r2SCAN+D3(BJ) gives Cu2BrCl3 (space group Pm) (remark: doubtful: the run may have ended in a false, metastable or unconverged electronic or spin state) a density of states within about 0.4 eV of the Fermi energy of 0.430 states/eV per atom and a spin polarization around the Fermi energy of -17.36 %.